Q: What does r²SCAN give for TiWN2 (P3m1)?
A: The volume is 11.8 Å³/atom.

Q: What does LDA give for WMo2ReS8 (#187) (remark: doubtful: it includes the strain energy of another functional's geometry)?
A: The formation energy is -1.01 eV/atom.

Q: What does r²SCAN give for Pt (platinum) (#225)?
A: The density of states within about 0.2 eV of the Fermi level is 1.700 states/eV per atom and the mean Fermi velocity is 4.473 10⁵ m/s.

Q: What does PET-MAD-S 1.6 (machine-learned potential) give for Lu2ScAl9 (P-3m1)?
A: The elastic constant C44 is 54.57 GPa, the Poisson's ratio (Hill average) is 0.199, the longitudinal speed of sound in a polycrystal is 5.576 km/s, the transverse speed of sound in a polycrystal is 3.418 km/s and the elastic Debye temperature is 428.8 K.